1. H-Ge(111) surface with each top Ge atom singly terminated, etch step (*Ge)GeH2(OH) + HF(g) → *GeH + GeH2F(OH)(g) (HF breaking the last Ge-Ge back bond), supercell cross-section 1.25 nm²: transition-state theory on r2SCAN+rVV10 (remark: this method missed its lab check on barriers) log10 of the rate of crossing the barrier in s⁻¹ (from the gas at 1 Torr, per free site, 25 °C) -19.4, log10 of the rate of crossing the barrier in s⁻¹ (from the gas at 1 Torr, per free site, 250 °C) -9.9, log10 of the rate of crossing the barrier in s⁻¹ (from the gas at 1 Torr, per free site, 600 °C) -4.7, log10 of the rate constant of crossing the barrier in s⁻¹ (from the adsorbed state, 25 °C) -18.4, log10 of the rate constant of crossing the barrier in s⁻¹ (from the adsorbed state, 250 °C) -5.2, log10 of the rate constant of crossing the barrier in s⁻¹ (from the adsorbed state, 600 °C) 1.8
2. α-cristobalite SiO₂(101) slab with 4.9 single Si–OH groups per square nanometer of surface, reaction Al-O-H* + GaMe3 → Al-O-GaMe2* + CH4 (next cycle's ligand exchange; following O-H* + AlMe3 → O-AlMe2* + CH4 and then O-AlMe2* + H2O → O-AlMe(OH)* + CH4 and then O-AlMe(OH)* + H2O → O-Al(OH)2* + CH4; the grafted Al is bonded to one O and one OH of the surface), slab area 1.63 nm² per cell: transition-state theory on RPBE//r2SCAN+rVV10 (remark: r2SCAN+rVV10 missed its lab check on barriers; the reference surface relaxed to a lower form; the starting fragment isn't quite the equation's) log10 of the rate of crossing the barrier in s⁻¹ (from the gas at 1 Torr, per free site, 400 °C) -0.2, log10 of the rate constant of crossing the barrier in s⁻¹ (from the adsorbed state, 100 °C) 10.7, log10 of the rate constant of crossing the barrier in s⁻¹ (from the adsorbed state, 200 °C) 11.3
3. Si₀.₅Ge₀.₅(100)(2×1) with two F per dimer (one on each atom), etch step F2(g) → F (on a further Si) + F (on the site's own Si), with the surface's Ge-Si and Si-Ge parted (the first reaction of F2 near the Si-Si back bond of (*Ge)(*Si)SiF2; once the site has reacted with 1 F2), at a site with one Si that starts bonded to F at 1.59, F at 1.59, Si at 2.34 and Ge at 2.38 Å, 1.22 nm² cell: transition-state theory on r2SCAN+rVV10 (remark: this method missed its lab check on barriers; another bond may react more easily; one random arrangement of the alloy; the saddle may be that of another motion) log10 of the rate of crossing the barrier in s⁻¹ (from the gas at 1 Torr, per free site, 250 °C) 4.5, log10 of the rate of crossing the barrier in s⁻¹ (from the gas at 1 Torr, per free site, 600 °C) 4.3
4. Si₂N₂O (amorphous, surface groups per nm²: 1.7 NH₂, 3.4 OH, 3.4 NH), etch step (*N)(*O)2Si(OH) + H2O(g) → (*O)2Si(OH)2 + *NH (H2O breaking the Si-N back bond, with a neighbouring group of the surface as the proton's relay), at the Si atom initially coordinated to three O at 1.62, 1.63 and 1.63 Å and one N at 1.71 Å, breaking the 1.71 Å bond, 1.18 nm² supercell: transition-state theory on rev-vdW-DF2//r2SCAN+rVV10 (remark: r2SCAN+rVV10 missed its lab check on barriers; a higher saddle may lie on the way; a lower path may exist; its edge-sharing tetrahedra may be unusually reactive; one patch of a glass that a learned potential made; one site of one small amorphous model; the surface is metastable, as it has a lower form) log10 of the rate of crossing the barrier in s⁻¹ (from the gas at 1 Torr, per free site, 250 °C) -1.7, log10 of the rate of crossing the barrier in s⁻¹ (from the gas at 1 Torr, per free site, 600 °C) -0.6, log10 of the rate constant of crossing the barrier in s⁻¹ (from the adsorbed state, 25 °C) -6.9, log10 of the rate constant of crossing the barrier in s⁻¹ (from the adsorbed state, 250 °C) 1.3, log10 of the rate constant of crossing the barrier in s⁻¹ (from the adsorbed state, 600 °C) 5.6
5. silicon (100) surface in the 2×1 reconstruction with one iodine atom at each end of every dimer, etch step (*Si)2(*SiI)SiI + MeOH(g) → (*Si)2(*SiI)Si(OCH3) + HI(g) (MeOH replacing I), supercell cross-section 1.18 nm²: transition-state theory on r2SCAN+rVV10 (remark: this method missed its lab check on barriers; includes the strain of a crowded layer) log10 of the rate of crossing the barrier in s⁻¹ (from the gas at 1 Torr, per free site, 25 °C) -24.1, log10 of the rate of crossing the barrier in s⁻¹ (from the gas at 1 Torr, per free site, 250 °C) -13.7, log10 of the rate of crossing the barrier in s⁻¹ (from the gas at 1 Torr, per free site, 600 °C) -7.9, log10 of the rate constant of crossing the barrier in s⁻¹ (from the adsorbed state, 25 °C) -18.3, log10 of the rate constant of crossing the barrier in s⁻¹ (from the adsorbed state, 250 °C) -6.4, log10 of the rate constant of crossing the barrier in s⁻¹ (from the adsorbed state, 600 °C) -0.1
6. a-Si₃N₄ surface at coverages of 4.3 nm⁻² for NH₂ and 4.3 nm⁻² for NH, etch step (*N)2SiF2 + HF(g) → (*N)SiF3 + *NH (HF breaking the Si-N back bond; once the site has reacted with 1 HF), Si site with initial bond lengths Si-F 1.59, 1.60 Å and Si-N 1.72, 1.73 Å, breaking the 1.72 Å bond, 1.16 nm² cell: transition-state theory on rev-vdW-DF2//r2SCAN+rVV10 (remark: r2SCAN+rVV10 missed its lab check on barriers; its edge-sharing tetrahedra may be unusually reactive; one patch of a glass that a learned potential made; one site of one small amorphous model; the surface is metastable, as it has a lower form) log10 of the rate of crossing the barrier in s⁻¹ (from the gas at 1 Torr, per free site, 250 °C) -2.8, log10 of the rate of crossing the barrier in s⁻¹ (from the gas at 1 Torr, per free site, 600 °C) -0.6, log10 of the rate constant of crossing the barrier in s⁻¹ (from the adsorbed state, 25 °C) -8.9, log10 of the rate constant of crossing the barrier in s⁻¹ (from the adsorbed state, 250 °C) 0.3, log10 of the rate constant of crossing the barrier in s⁻¹ (from the adsorbed state, 600 °C) 5.2